DFT results

When Ru substituting for Si at the (101) twin boundary in C54 TiSi2 (one solute atom per 0.80 nm², with a the shortest axis and c the longest) is calculated with DFT (PBEsol) (remark: not checked against measurements), the minimum segregation energy over all sites, relative to a substitutional site in bulk TiSi2 (negative if bound) is -0.89 eV.